- MnMg$_{13}$ in No. 12: HSE06 (remark: not the ground state) magnetic moment per atom 0.28 μ_B/atom
- Co4PdNi in Amm2, (110) surface, 6.4 Å film: AM05 magnetic moment per atom 1.34 μ_B/atom
- (110)-oriented Ru$_3$Ca$_2$O$_8$ surface in No. 12, 9.9 Å thick layer: PBEsol magnetic moment per atom 0.00 μ_B/atom
- Ni$_2$PtCo in No. 99: HSEsol magnetic moment per atom 1.00 μ_B/atom
- PdFe2CoNi in P4mm: r2SCAN magnetic moment per atom 1.76 μ_B/atom
- (110)-oriented NiPt$_4$Co$_2$Fe$_3$ surface in No. 25, 6.4 Å thick layer: HSE12s magnetic moment per atom 1.74 μ_B/atom
- (110)-oriented CuPtFe surface in No. 44, 8.6 Å thick layer: LDA (VWN) magnetic moment per atom 1.08 μ_B/atom
- PdPt$_4$Fe in No. 123: OFR2 magnetic moment per atom 0.61 μ_B/atom